At the r²SCAN+U level, NaO4SmV in P-42_1m, no. 113 shows a volume of 12.3 Å³ per atom. According to r²SCAN, Co4CuFe3 in Im-3m, no. 229 has a density of 8.56 g/cm³, an energy above competing phases of 82 meV/atom, a cohesive energy of 4.68 eV/atom and a states at Fermi level of 0.40 per eV per atom. At the DD-r²SCANH with spin-orbit coupling level, double perovskite LuO6SbSr2 in P2_1/c, no. 14 shows a theoretical band gap of 6.87 eV. According to PBE, CuBe3 in P-4m2 has a shear modulus of 139 GPa and a Young's modulus of 310 GPa.